Calculated properties

Task: estimate the r2SCAN meta-GGA result for a neutral P-on-Sb antisite in In4P3Sb in R3m (32-atom cell, from the pure elements).
Answer: ΔE_f -0.52 eV